According to LAK, W₇Nb (P4̄m2) (uniaxially strained by +0.8% along [100]) has a theoretical VBM–CBM gap of 0.0 eV.